{"compound": "Na4SrPd", "space_group": "Cmcm", "method": "r2SCAN", "total magnetic moment per atom [μB per atom]": 0.00}
{"compound": "Li2S3Si", "space_group": "Cmc21", "method": "r2SCAN", "total magnetic moment per atom [μB per atom]": 0.00}
{"compound": "Li3BeGeP3", "space_group": "Cm", "method": "r2SCAN", "total magnetic moment per atom [μB per atom]": 0.00}
{"compound": "LiO2Ru", "space_group": "Fd-3m", "method": "SCAN", "total magnetic moment per atom [μB per atom]": 0.25}
{"compound": "lithium aluminum hydride (LiAlH4)", "space_group": "Cmmm", "method": "r2SCAN", "total magnetic moment per atom [μB per atom]": 0.00}
{"compound": "GeSe", "space_group": "P21/m", "method": "optB86b-vdW", "total magnetic moment per atom [μB per atom]": 0.00}
{"compound": "Al7CuGeSc3", "space_group": "Pmmm", "method": "r2SCAN", "total magnetic moment per atom [μB per atom]": 0.00}
{"compound": "Co4GaLiO8", "space_group": "F-43m", "method": "r2SCAN+U", "total magnetic moment per atom [μB per atom]": 0.00}
{"compound": "molybdenum trioxide (MoO3)", "space_group": "P2/c", "method": "r2SCAN+U", "total magnetic moment per atom [μB per atom]": 0.00}
{"compound": "Ti5Pt5AlGe2Si2", "space_group": "I-4m2", "method": "r2SCAN", "remark": "the magnetic order is undecided", "total magnetic moment per atom [μB per atom]": 0.04}
{"compound": "Cu2In2S3Te", "space_group": "C2", "method": "r2SCAN+rVV10", "total magnetic moment per atom [μB per atom]": 0.00}
{"compound": "AsCaMg2P", "space_group": "P3m1", "method": "r2SCAN", "total magnetic moment per atom [μB per atom]": 0.00}
{"compound": "Al2LaZn10", "space_group": "Fmmm", "method": "r2SCAN", "total magnetic moment per atom [μB per atom]": 0.00}
{"compound": "Ba2RuC18H18Cl6", "space_group": "P-1", "method": "r2SCAN+rVV10", "total magnetic moment per atom [μB per atom]": 0.00}
{"compound": "AgCu3O12V4", "space_group": "R3", "method": "r2SCAN+U", "total magnetic moment per atom [μB per atom]": 0.00}
{"compound": "BCuGe2P4", "space_group": "I-42m", "method": "HSE06+D3", "total magnetic moment per atom [μB per atom]": 0.00}
{"compound": "CsS3Sn2Tl", "space_group": "C2", "method": "r2SCAN+rVV10", "total magnetic moment per atom [μB per atom]": 0.00}
{"compound": "As6Cs5I", "space_group": "P-6m2", "method": "r2SCAN+rVV10", "total magnetic moment per atom [μB per atom]": 0.00}
{"compound": "AuBa2Sn16", "space_group": "R-3m", "method": "r2SCAN", "total magnetic moment per atom [μB per atom]": 0.00}
{"compound": "BiHMnSr", "space_group": "P4/nmm", "method": "HSE06", "total magnetic moment per atom [μB per atom]": 0.00}
{"compound": "HfLu3N4", "space_group": "Pm-3m", "method": "r2SCAN", "total magnetic moment per atom [μB per atom]": 0.00}
{"compound": "scandium niobate (ScNbO4)", "space_group": "I41md", "method": "r2SCAN", "total magnetic moment per atom [μB per atom]": 0.00}
{"compound": "PtRh3SbTe3Y4", "space_group": "R3m", "method": "r2SCAN+rVV10", "total magnetic moment per atom [μB per atom]": 0.00}
{"compound": "As4B5P", "space_group": "I-4m2", "method": "HSE06", "total magnetic moment per atom [μB per atom]": 0.00}